Calculated properties

Calculations on a surface Ru atom (bonded to 9 Ru, and to Cl of the adsorbate; 1.2 Å below the adsorbate-free surface's top heavy atom) beside intact adsorbed SiCl2 on O-precovered Ru(0001) (0.25 ML, hcp sites, 2×2) (surface coverage 0.99 nm⁻²) with r2SCAN on r2SCAN+rVV10 geometries (remark: a bond of the surface opens) yield a Bader charge of Ru (ground state) of 0.11 e and a Bader charge of Ru (with the core hole, counting its charge) of -0.18 e.